With r²SCAN+rVV10//rev-vdW-DF2, we obtain for SiBr$_3$(a) → SiBr$_2$(a) + Br(a) on the Si-terminated (111) face of TiSi$_2$, Strukturbericht C54 (remark: the same calculation in rev-vdW-DF2 missed its lab check) a transition-state energy relative to the adsorbed reactant of 0.13 eV.